Computed values

Task: estimate the an optimally tuned hybrid (PBE-based) result for ordered AgGaTe0.5S1.5 [C2, no. 5].
Answer: tuned share of exact exchange at short range 31.0 % and spread of the Wannier function that it's tuned on 3.07 Å²

Task: estimate the an optimally tuned hybrid (PBE-based) result for Rb2CdSnTe4 [I-42m].
Answer: tuned share of exact exchange at short range 33.7 % and spread of the Wannier function that it's tuned on 3.07 Å²

Q: What does an optimally tuned hybrid (PBE-based) give for YScSi2O7 [C2]?
A: The tuned share of exact exchange at short range is 32.7 % and the spread of the Wannier function that it's tuned on is 0.92 Å².

Task: estimate the an optimally tuned hybrid (PBE-based) result for ordered Ba0.5Ca0.5Ga2O4 [Imm2, no. 44].
Answer: tuned share of exact exchange at short range 28.2 % and spread of the Wannier function that it's tuned on 1.13 Å²